Simulation summary

At the ωB97M-V//ωB97X-D3(BJ) level, gaseous CaI (name: calcium monoiodide) shows a proportion of Ca 4s character in the vertically ionised molecular orbital of 83 %, a proportion of I 5p character in the vertically ionised molecular orbital of 6 %, a fraction of the vertically ionized orbital outside the occupied free-atom shells of 9 % and a root-mean-square orbital radius r_rms of the electron removed by vertical ionization of 2.3 angstrom.
According to ωB97M-V//ωB97X-D3(BJ), gaseous CaF (name: calcium monofluoride) has a proportion of Ca 4s character in the vertically ionised molecular orbital of 87 %, a fraction of the vertically ionized orbital outside the occupied free-atom shells of 12 % and a root-mean-square orbital radius r_rms of the electron removed by vertical ionization of 2.2 angstrom.